Task: estimate the DFT (PBEsol) result for FeIr3 (Pm-3m) (remark: not the ground state; doubtful).
Answer: electronic density of states near the Fermi level (within about 0.4 eV) 1.155 states/eV per atom

Q: What does r2SCAN meta-GGA give for Ti₂Nb₂MoCo₃ (P4/mmm) (superlattice period 4 + 4)?
A: The electronic density of states near the Fermi level (within about 0.4 eV) is 0.629 states/eV per atom, the electron spin polarization in an energy window around EF is 33.85 % and the max. atomic spin moment ms is 1.649 Bohr magnetons.

Q: What does MS-B86bl give for Fe₃Co₃Pt₂ (Pmm2) (superlattice period 1 + 1)?
A: The electronic density of states near the Fermi level (within about 0.4 eV) is 0.928 states/eV per atom, the electron spin polarization in an energy window around EF is -58.15 % and the max. atomic spin moment ms is 2.796 Bohr magnetons.

Task: estimate the LAK result for Fe₃Ru (P6₃/mmc).
Answer: electronic density of states near the Fermi level (within about 0.4 eV) 1.095 states/eV per atom

Task: estimate the WC result for Y₄Zn₂MgAl (P4/mmm) (superlattice period 1 + 1).
Answer: electronic density of states near the Fermi level (within about 0.4 eV) 0.798 states/eV per atom

Q: What does DFT-LDA give for Mg₂PtCu₃ (R3̄m)?
A: The electronic density of states near the Fermi level (within about 0.4 eV) is 0.293 states/eV per atom.

Q: What does DFT (PBEsol) give for ZnInPO (Pmc2₁)?
A: The electronic density of states near the Fermi level (within about 0.4 eV) is 0.104 states/eV per atom.

Task: estimate the HSE06 hybrid DFT result for Ta₂Mo₃W₃ (Pmmm) (superlattice period 1 + 1).
Answer: electronic density of states near the Fermi level (within about 0.4 eV) 0.346 states/eV per atom

Q: What does DFT (PBEsol) give for rhombohedral Ni₃C (remark: doubtful: the average over energy may be far from the value at the Fermi level itself, and can even change the other way)?
A: The electronic density of states near the Fermi level (within about 0.4 eV) is 0.616 states/eV per atom.

Q: What does HSE12s give for NiAgIn₄ (P4/nbm) (superlattice period 1 + 1)?
A: The electronic density of states near the Fermi level (within about 0.4 eV) is 0.365 states/eV per atom.

Task: estimate the r2SCAN meta-GGA result for Y₂RuZnB (P4/mmm).
Answer: electronic density of states near the Fermi level (within about 0.4 eV) 0.519 states/eV per atom

Task: estimate the DFT-LDA result for MoWGe₄ (Cmmm) (superlattice period 1 + 1).
Answer: electronic density of states near the Fermi level (within about 0.4 eV) 0.266 states/eV per atom

Q: What does DFT (PBEsol) give for D023 ZrAl₃ (I4/mmm)?
A: The electronic density of states near the Fermi level (within about 0.4 eV) is 0.271 states/eV per atom.

Q: What does AM05 give for Mn₂FeAl (P4/mmm)?
A: The electronic density of states near the Fermi level (within about 0.4 eV) is 0.975 states/eV per atom, the electron spin polarization in an energy window around EF is 10.21 % and the max. atomic spin moment ms is 1.813 Bohr magnetons.

Task: estimate the revTPSS result for cubic Laves phase NbCr₂.
Answer: electronic density of states near the Fermi level (within about 0.4 eV) 1.099 states/eV per atom

Task: estimate the HISS+SOC result for Ta4ReWMnCr (Pm) (2 + 2 superlattice).
Answer: electronic density of states near the Fermi level (within about 0.4 eV) 0.381 states/eV per atom